Calculated properties

Crystal	System	Method	Remark	Result
aqueous cleavage of the In-O bond of In(OH)2(H2O)-OZn(OH)(H2O)2 (a cluster model of an oxide of In, Ga, Zn or Sn, such as IGZO or ITO) by water	3 further explicit waters, in pure water, hydrolysis	ωB97M-V/SMD//B3LYP-D4	this method missed its lab check; the change with temperature is unreliable; the metal has fewer neighbors than in many solids, so may react far more easily than its film; the metal may hold too few waters; ωB97M-V's barriers on metals are below measured ones; forms with a further bridge, which can be much lower, were left out	Gibbs energy of activation at 80 °C taken as the largest increase from the reactants or any preceding minimum 41.7 kJ mol⁻¹; log10 of the Eyring rate constant per bond (s⁻¹) in pure water at 80 °C 6.7; Gibbs energy of activation at 160 °C taken as the largest increase from the reactants or any preceding minimum 55.1 kJ mol⁻¹; log10 of the Eyring rate constant per bond (s⁻¹) in pure water at 160 °C 6.3
the aqueous cleavage of the Si-N bond of Si(OH)3-NH2 (a cluster model of silicon nitride) by acetic acid	3 further explicit waters, etchant at 1 mol/L, associative path	ωB97M-V/SMD//B3LYP-D4	this method missed its lab check; the change with temperature is unreliable; ωB97M-V's Si-N barriers are far below those from measured etch rates	Gibbs energy of activation at 80 °C taken as the largest increase from the reactants or any preceding minimum 28.0 kJ mol⁻¹; log10 of the pseudo-first-order Eyring rate constant per bond in s⁻¹ at 80 °C and 1 mol/L etchant 8.7
Ge-Si bond oxidation in SiGe (modeled as a GeF$_{3}$-SiH$_{3}$ cluster) by peracetic acid (PAA) in aqueous solution	3 further explicit waters, etchant at 1 mol/L, multistep oxidation	ωB97M-V/SMD//B3LYP-D4	this method missed its lab check; the change with temperature is unreliable; ωB97M-V's barriers for Ge and SiGe are far above those from measured etch rates	Gibbs energy of activation at 80 °C taken as the largest increase from the reactants or any preceding minimum 78.0 kJ mol⁻¹; log10 of the pseudo-first-order Eyring rate constant per bond in s⁻¹ at 80 °C and 1 mol/L etchant 1.3
aqueous cleavage of the Si-O bond of Si(CH2SiH3)(OH)2-OSiH3 (a cluster model of a low-k film or a silane's monolayer) by OH⁻	3 further explicit waters, etchant at 1 mol/L, associative path	ωB97M-V/SMD//B3LYP-D4	this method missed its lab check; the change with temperature is unreliable	Gibbs energy of activation at 80 °C taken as the largest increase from the reactants or any preceding minimum 65.8 kJ mol⁻¹; log10 of the pseudo-first-order Eyring rate constant per bond in s⁻¹ at 80 °C and 1 mol/L etchant 3.1
the aqueous cleavage of the Si-O bond of Si(OH)-O at a corner of the prism Si6O9, on the edge between its two triangles, whose other corners bear H (a cluster model of SiO2) by water	3 further explicit waters, in pure water, associative path	ωB97M-V/SMD//B3LYP-D4	this method missed its lab check; the change with temperature is unreliable	Gibbs energy of activation at 80 °C taken as the largest increase from the reactants or any preceding minimum 106.4 kJ mol⁻¹; log10 of the Eyring rate constant per bond (s⁻¹) in pure water at 80 °C -2.9; Gibbs energy of activation at 160 °C taken as the largest increase from the reactants or any preceding minimum 121.2 kJ mol⁻¹; log10 of the Eyring rate constant per bond (s⁻¹) in pure water at 160 °C -1.7
the aqueous cleavage of the Ge-Si bond of Ge(SiH3)(OH)2-SiH3 (a cluster model of SiGe) by water	3 further explicit waters, in pure water, associative path	ωB97M-V/SMD//B3LYP-D4	this method missed its lab check; the change with temperature is unreliable; ωB97M-V's barriers for Ge and SiGe are far above those from measured etch rates	Gibbs energy of activation at 80 °C taken as the largest increase from the reactants or any preceding minimum 169.1 kJ mol⁻¹; log10 of the Eyring rate constant per bond (s⁻¹) in pure water at 80 °C -12.1; Gibbs energy of activation at 160 °C taken as the largest increase from the reactants or any preceding minimum 183.3 kJ mol⁻¹; log10 of the Eyring rate constant per bond (s⁻¹) in pure water at 160 °C -9.2
aqueous-phase H$_{2}$O$_{2}$ oxidation of the Ge-H bond in the Ge(GeH$_{3}$)$_{2}$(OH)-H cluster model of Ge	3 further explicit waters, etchant at 1 mol/L, one-step oxidation	ωB97M-V/SMD//B3LYP-D4	this method missed its lab check; the change with temperature is unreliable; B3LYP-D4 and ωB97M-V disagree, so the saddle may be misplaced; probably too high, as this functional overestimates saddles with a long O-O bond; ωB97M-V's barriers for Ge and SiGe are far above those from measured etch rates	Gibbs energy of activation at 80 °C taken as the largest increase from the reactants or any preceding minimum 164.1 kJ mol⁻¹; log10 of the pseudo-first-order Eyring rate constant per bond in s⁻¹ at 80 °C and 1 mol/L etchant -11.4
the aqueous cleavage of the Si-O bond of Si(OH)3-OSiF3 (a cluster model of SiO2) by water	3 further explicit waters, in pure water, associative path	ωB97M-V/SMD//B3LYP-D4	this method missed its lab check; the change with temperature is unreliable	Gibbs energy of activation at 80 °C taken as the largest increase from the reactants or any preceding minimum 84.2 kJ mol⁻¹; log10 of the Eyring rate constant per bond (s⁻¹) in pure water at 80 °C 0.4; Gibbs energy of activation at 160 °C taken as the largest increase from the reactants or any preceding minimum 99.8 kJ mol⁻¹; log10 of the Eyring rate constant per bond (s⁻¹) in pure water at 160 °C 0.9